DFT results

trigonal Li-Ni-Cu compound Li2NiCu9 (space group P-3m1, no. 164)
functional: SevenNet-l3i5 (machine-learned potential)
G_VRH: 40.69 GPa
Young's modulus E in the Hill approximation: 109.4 GPa
alloy formation enthalpy from the Pm-3m parent compounds LiCu3 and NiCu3: -9.589 meV atom⁻¹
Poisson's ratio νH in the Hill approximation: 0.345
longitudinal sound velocity vl (polycrystalline): 4.742 km/s
transverse wave speed cT in a polycrystalline solid: 2.309 km/s

rhombohedral Bi2PoSe2 (space group R3m, no. 160)
functional: PET-MAD-S 1.6+D3(BJ) (machine-learned potential)
G_VRH: 17.45 GPa
Young's modulus E in the Hill approximation: 44.94 GPa
elastic constant C11: 69.99 GPa
elastic constant C12: 23.05 GPa
elastic constant C13: 25.11 GPa
elastic constant C33: 41.01 GPa

cubic Zr-Fe-Pd compound ZrFePd4 (space group F-43m, no. 216)
functional: EAM (force field)
G_VRH: 60.39 GPa
Young's modulus E in the Hill approximation: 165.0 GPa
elastic constant C11: 274.8 GPa
elastic constant C12: 171.6 GPa
elastic constant C44: 67.07 GPa
highest zone-center phonon frequency of the computed cell: 334.6 cm-1

tetragonal BrCsF (space group I4/mmm, no. 139)
functional: PBEsol
G_VRH: 7.84 GPa
Young's modulus E in the Hill approximation: 20.78 GPa
elastic constant C11: 25.49 GPa
elastic constant C12: 13.47 GPa
elastic constant C13: 13.11 GPa
elastic constant C33: 57.07 GPa